According to HSE06 on r2SCAN geometries, an O atom (bonded to 1 In and 2 Ga; 2.42 Å from the defect) at an O vacancy (charge 0; the missing O was bonded to 3 In and 1 Ga; nearest metals In at 1.5 Å, In at 2.1 Å, Ga at 2.5 Å, In at 2.8 Å and Ga at 3.5 Å) in a-InGaZnO4 (remark: such values missed their lab check; a learned potential made the glass) has a quadrupole coupling C_Q of ¹⁷O of -3.83 MHz.